DFT results

Calculations on a complex of F substituting for O and Ba substituting for Hf (F_O–Ba_Hf) in monoclinic HfO2 [No. 14] (net charge -3, at the O lattice position having 3 Hf atoms 2.04 to 2.14 Å away) with r2SCAN meta-GGA yield a QTAIM charge of a single O atom 4.0 Å away from the defect centre of -1.35 e.